Calculated properties

We ran DFT-HSE06 on interstitial O near the interface of SiO2 on 4H-SiC(1-100) (0.0 Å into the 4H-SiC from interface 2, bonded to 1 C + 1 Si at charge +1, bonded to 2 Si at charge -2) (remark: one site in one model; the defect moves or rebonds away from this site; this method missed its lab check) and found that its Fermi level above the 4H-SiC VBM at which charge states 0 and -2 have equal formation energy is 2.67 eV, its 0/-2 transition level below the CBM of 4H-SiC is 0.47 eV, its Fermi level above the amorphous SiO2 VBM at which charge states 0 and -2 have equal formation energy is 5.17 eV and its (0/-2) charge transition level below the CBM of amorphous SiO2 is 2.31 eV.